First-principles data

RPBE//rev-vdW-DF2 gives the reaction NbCp(CO)4* + H* → Nb(CO)4* + CpH* on Si-terminated NbSi2(10-12) (remark: this method puts whole depositions too far uphill; the surface itself rearranges) a reaction energy relative to isolated adsorbed species, without coadsorbate interactions of -0.70 eV.

harmonic transition-state theory on optB88-vdW//rev-vdW-DF2 gives the reaction CH2CHCH* + O* → CHCHCH* + OH* on Rh(211) (remark: the same calculation in rev-vdW-DF2 missed its lab check on barriers) a 200 °C forward rate constant per site at unit coverages, log10(k/s⁻¹) of 1.5, a 300 °C forward rate constant per site at unit coverages, log10(k/s⁻¹) of 3.5, a 400 °C forward rate constant per site at unit coverages, log10(k/s⁻¹) of 4.9 and a log10 of the backward rate constant in site⁻¹ s⁻¹ at 300 °C and unit coverages of 0.5.

HSE06 on r²SCAN geometries predicts that an O atom (bonded to 2 In and 1 Ga at 1.92 to 2.12 Å) in non-crystalline InGaZnO4 formed by cooling at 270 kelvin per picosecond (no defects, quench #8) (remark: such values missed their lab check; a learned potential made the glass) has a ¹⁷O QCC (C_Q) of 5.72 MHz.

r²SCAN+rVV10 gives an isolated C adatom on Ru(0001) (remark: this method missed its lab check on barriers; the program warned about an electronic state) a ΔE_hop, easy direction of 0.796 eV.

rev-vdW-DF2 gives C_Se point defect in suspended monolayer 1T-PtSe2 (remark: such values missed their lab check) a (+/0) level relative to the valence band maximum of -0.24 eV, a (+/0) level's depth below the conduction band minimum of 1.55 eV, a (+1/0) charge transition level relative to the vacuum level of -6.10 eV, a (0/−) level relative to the valence band maximum of 1.56 eV, a (0/−) level's depth below the conduction band minimum of -0.25 eV and a (0/-1) charge transition level relative to the vacuum level of -4.30 eV.

ωB97M(2)//PBE0-D3(BJ) gives the gas-phase reaction SeCl2 + NH3 → SeCl(NH2) + HCl (remark: not checked against measurements) a ΔH_298K for the reaction of -1.6 kJ mol⁻¹.

transition-state theory on r²SCAN+rVV10 gives the reaction Zn (adatom) + In (top layer) → Zn (top layer) + In (adatom) (an adatom's exchange into the top layer) on unpassivated clean InP(110) surface (1.47 nm² supercell) (remark: not checked against measurements) a log10(k/s⁻¹) at 400 °C of 4.7, a log10(k/s⁻¹) at 550 °C of 6.1 and a log10(k/s⁻¹) at 700 °C of 7.2.

r²SCAN+rVV10 predicts that a wurtzite-structured GaN(0001) thin film with tungsten-terminated WN(0001) top and bottom electrodes shorted together (8 cation planes thick, NiAs-type WN strained to fit the film, single domain, planes counted from the interface that the polarization points away from) (remark: not checked against measurements; an interface reacted) has an out-of-plane polar shift between the cation and anion sublattices at cation layer 1 of 0.70 Å, an out-of-plane polar shift between the cation and anion sublattices at cation layer 2 of 0.65 Å, an out-of-plane polar shift between the cation and anion sublattices at cation layer 3 of 0.65 Å, an out-of-plane polar shift between the cation and anion sublattices at cation layer 4 of 0.65 Å, an out-of-plane polar shift between the cation and anion sublattices at cation layer 5 of 0.65 Å and an out-of-plane polar shift between the cation and anion sublattices at cation layer 6 of 0.65 Å.

DFT (r2SCAN) gives nitrogen substituting for oxygen in amorphous indium gallium zinc oxide (In:Ga:Zn = 10:1:1) (O site originally coordinated by three In (2.08, 2.11, 2.52 Å) and one Zn (2.09 Å)) (remark: a learned potential made the glass; not checked against measurements, and a related check on crystals missed; one site in one model; may include the glass's own relaxation) a (+/−) level relative to the valence band maximum of 0.68 eV.

hybrid DFT (HSE06) predicts that the V_{O}–As_{Si} complex in alpha-quartz silicon dioxide (space group P3221) (most stable geometry for each charge state) (remark: the supercell may bias an open shell's anisotropy; not checked against measurements) has a dE_f/dε for biaxial strain in the (001) plane, tension positive, q = 0 of 12 meV/%, a strain sensitivity of the defect formation energy under [100] uniaxial tensile stress, signed minimum over orientations (q = 0) of 0 meV/% and a dE_f/dε for uniaxial stress ∥ [100] (ε > 0 in tension, q = 0, max. over orientations) of 15 meV/%.

transition-state theory on rev-vdW-DF2//r²SCAN+rVV10 predicts that bis(cyclopentadienyl)dimethylhafnium adsorbed on bare Pt(111) surface (1.07 nm² slab cell, gas phase at 10 Pa) (remark: this method missed its lab check on desorption; a lower, reacted state exists; its electronic state is in doubt) has a log10(equilibrium coverage) of the molecularly adsorbed species at 250 °C, as a fraction of sites and with reactions neglected of -1.1.

HSE06 ΔSCF on r²SCAN geometries gives a random atom in amorphous In2O3 (defect-free) (remark: not checked against measurements; a learned potential made the glass) an O 1s binding energy minus its mean over O atoms in the defect-free film, highest of 32 sites of 0.79 eV, a 1σ scatter in ΔEB(O 1s) over 32 sites of 0.35 eV, an average O 1s chemical shift for oxygen bonded to 3 In (13 sites, relative to the mean oxygen binding energy in the defect-free film) of -0.28 eV and an average O 1s chemical shift for oxygen bonded to 4 In (19 sites, relative to the mean oxygen binding energy in the defect-free film) of 0.22 eV.

DFT-PBEsol gives zinc blende Zn0.67Mg0.33O with Ga on 12.5% of the cation sites and compensating vacancies on 6.25% of the cation sites (stress-free, one quasi-random Zn23Mg16Ga6O48 cell) (remark: the same calculation in HSE06 missed its lab check) a theoretical band gap Eg (counting any defect levels) of 1.07 eV.

a collision-limit estimate on CCSD(T)//PBE0-D3(BJ) predicts that the gas-phase reaction Zr(SiMe3)(NMe2)3 → Zr(NMe2)3 + SiMe3 (remark: not checked against measurements) has an upper-bound log10 k(p→∞) at 200 °C, with k in s⁻¹ of -10.0, an upper-bound log10 k(p→∞) at 300 °C, with k in s⁻¹ of -4.8 and an upper-bound log10 k(p→∞) at 400 °C, with k in s⁻¹ of -1.2.

r²SCAN + Landauer transport gives the (3 3 10)[1-10] symmetric tilt grain boundary in C11b WSi2 (remark: this method missed its lab check on pure metals' clean boundaries; sensitive to the cell, as the crystal has few channels; may not be converged) a specific resistance of 9.75 fΩ m², an average probability of electron reflection of 59.9 % and a Landauer–Büttiker conductance per unit area of 0.06144 ×10¹⁵ S/m².

hybrid DFT (HSE06) predicts that the As_{O} defect in monoclinic hafnium dioxide (charge +2, spin 1/2, on the O site with 3 Hf at a mean 2.08 Å, about C1 symmetry, nucleus: O with 4 Hf at 2.05 to 2.29 Å, 2.54 Å from the atom with the most spin) (remark: this charge is never the stable one) has an isotropic ¹⁷O HFCC of -15.2 MHz, an anisotropic part b of the ¹⁷O hyperfine interaction (A∥ = a_iso + 2b) of -4.11 MHz, an oxygen-17 quadrupole coupling constant (QCC) of -1.44 MHz, a η_EFG of 0.60, an integrated spin magnetization in the atom's Voronoi volume of 0.029 electrons and a local s-channel spin population (PAW-sphere projection) of 0.002 electrons.